DFT results

GGA-PBE run on Al2Ga3InN6 [Cm], +0.5% biaxial strain in the (001) plane finished: cell volume per atom = 12.1 Å³ per atom
HSE06@PBE run on CdMg2O3 [C2/m] finished: calculated band gap = 3.52 eV
SCAN run on ordered WS1.5Se0.5 [Cm] finished: calculated band gap = 1.03 eV
GGA-PBEsol run on rock-salt CsF finished: ρ_calc = 4.772 g/cm³, average nearest-neighbour interatomic distance = 2.979 Å, lattice parameter a = 5.957 Å, average of the 6 shortest interatomic distances from the F site = 2.979 Å; vs measured: density = 4.64 g/cm³ (single crystal), a = 6.05 Å (rock salt, X-ray diffraction)
MACE-MPA-0 (machine-learned potential) run on B2NAs [R3m] finished: cell volume per atom = 10.0 Å³ per atom
GGA-PBE run on cubic LaCoO3 [Pm-3m] finished: electronic density of states near the Fermi level (within about 0.2 eV) = 0.782 states/eV per atom, DOS spin polarization near EF = -78.14 %
revPBE+D3(BJ) run on chalcopyrite SnZnP2 finished: elastic-constant Debye temperature TD = 349.6 K; vs measured: Debye temperature = 352 K (chalcopyrite)
GGA-PBE run on CuCoLaSi2 [I-4m2] finished: magnetization M = 0.14 μB/atom